Calculated properties

Q: What does DFT (LDA) give for Ba3Mg2Cu2P4 (space group P-3m1, no. 164)?
A: The volume is 22.7 Å³ per atom.

Q: What does DFT-PBEsol give for Co2InB2 (space group Cmmm, no. 65)?
A: The transverse speed of sound in a polycrystal is 2.712 km/s and the elastic Debye temperature is 421.0 K.

Task: estimate the DFT-PBEsol result for AgNi5 (space group Pmmm, no. 47).
Answer: theoretical band gap 0.00 eV

Q: What does DFT-PBEsol give for NaAg2ScCl6 (space group R3) (remark: doubtful)?
A: The hole mass (harmonic mean over directions) is 2.039 m_e.

Q: What does DFT-r2SCAN give for La2AuGe (space group Fm-3m, no. 225)?
A: The formation energy is -0.83 eV per atom.

Task: estimate the DFT-HSE06 result for CaMgAu2Zn (space group F222, no. 22).
Answer: theoretical band gap 0.00 eV

Task: estimate the DFT-HSE06 result for Mo2Ru3Ni (space group P3m1, no. 156).
Answer: bulk modulus 299 GPa

Task: estimate the MS2 result for HfNbSi2C4 (space group P3m1, no. 156).
Answer: density of states within about 0.2 eV of the Fermi level 0.370 states/eV per atom

Q: What does DFT-r2SCAN give for AgZnGa6 (space group P4/mmm)?
A: The density of states within about 0.2 eV of the Fermi level is 0.318 states/eV per atom.

Task: estimate the DFT-r2SCAN result for TaMo7 (space group P4/mmm, no. 123).
Answer: volume 15.9 Å³ per atom

Q: What does DFT-r2SCAN give for γ-triphosphorus pentanitride (at 4 GPa) (remark: without LO-TO splitting)?
A: The highest zone-center phonon frequency is 1204 cm⁻¹.

Task: estimate the DFT-HSE06 result for CsCdP (space group P63/mmc).
Answer: theoretical smallest direct gap 0.983 eV